First-principles data

Crystal & Symmetry & Functional & Result \\
\hline
SrCe3Ti4O12 & Pm & r2SCAN+U & average Sr Bader charge 1.61 e; average Ce Bader charge 2.11 e; average Ti Bader charge 2.13 e; average O Bader charge -1.37 e \\
C26H24N6O4 & P-1 & r2SCAN+rVV10 & average C Bader charge 0.20 e; average H Bader charge 0.19 e; average O Bader charge -1.27 e; average N Bader charge -0.75 e \\